Task: estimate the ωB97X-D3(BJ) result for gaseous BCl2(OiPr)⁻ (doublet, anion of: dichloro(isopropoxy)borane) (remark: the ion is at best metastable).
Answer: vibrational zero-point energy 2.830 eV

Q: What does HISS give for a substitutional Sb dopant adjacent to an interstitial Cl atom in silicon (N↑ − N↓ equivalent to 1 μB at q = +1 and 0 μB at q = 0, higher-lying local minimum at q = 0) (remark: one charge is never the lowest (negative U); the pair isn't bound at some charges)?
A: The generalized coordinate change ΔQ, charge states +1/0 is 6.50 amu^½ Å and the largest atomic displacement between the +1 and 0 charge states is 0.90 Å.

Q: What does HSE06 on r2SCAN geometries give for an O atom (bonded to 1 Ga and 2 Zn; 2.60 Å from the defect) at interstitial H (charge -1; as H on metal; nearest metals In at 1.7 Å, Zn at 1.9 Å, Ga at 2.3 Å, Ga at 2.9 Å and In at 3.3 Å) in a-In–Ga–Zn–O with cation ratio In:Ga:Zn = 1:3:2 (remark: such values missed their lab check; a learned potential made the glass; usually not the lowest form at this charge)?
A: The oxygen-17 quadrupolar coupling C_Q is 4.08 MHz.

Q: What does rev-vdW-DF2 give for the band of the antisymmetric N-H stretch of weakly hydrogen-bonded NH2 bonded to Si (7 modes per cell) at the reacting site before the step N-H* + HfCl4 → N-HfCl3* + HCl on low-cristobalite SiO2(101) (NH2 coverage: 4.9 nm⁻²) (in-plane cell area of 1.6 nm²) (remark: not checked against measurements; one of several forms of this termination)?
A: The infrared intensity I⊥ (per cell, field perpendicular to the surface plane) is 31 km/mol.

Q: What does RPBE on r2SCAN+rVV10 geometries give for an orthorhombic (Pca2_1) Hf0.5Zr0.5O2(111) ferroelectric capacitor with Ru(0001) electrodes at zero bias (6 cation planes thick, ordered alloy, hcp Ru strained to fit the film, abrupt single-domain model, polarization counted from cubic fluorite, polarized from bottom to top, with one added H atom just above cation plane 5 from the bottom (by its place in the cubic fluorite), one per 45 Å², neutral cell) (remark: not checked against measurements)?
A: The formation energy of the added H (relative to H2 at 0 K, uncorrected) is 0.81 eV.

Q: What does r2SCAN+rVV10//rev-vdW-DF2 give for AlCl3(ads) → AlCl2(ads) + Cl(ads) on CoAl(110) with mixed Al/Co termination (remark: the same calculation in rev-vdW-DF2 missed its lab check; it probably has a faster way to split; DFT didn't follow the whole path; the slab's lower magnetic state isn't used)?
A: The intrinsic activation energy of the surface step, from the adsorbed reactant is 0.20 eV and the transition-state energy referenced to the vapour-phase reactant is -1.87 eV.

Q: What does PBEsol on r2SCAN geometries give for dissolved Ag in W (Im-3m) (remark: the same calculation in r2SCAN missed its lab check on differences between solutes)?
A: The equilibrium vacancy-mechanism diffusion activation energy Q, measured from its lowest-energy site is 4.64 eV.

Task: estimate the r2SCAN+rVV10 result for threefold-coordinated Si atom bonded to two N and one O, close to the Si2N2O/Si(001) interface (3.4 Å into the amorphous Si2N2O from interface 2, total charge 0, reaction: Si-F + H2O → Si-OH + HF) (remark: one path at one site in one model; the end differs between HSE06 and r2SCAN; not checked against measurements).
Answer: product-state energy referenced to the isolated neutral passivated defect and gaseous H2O 1.46 eV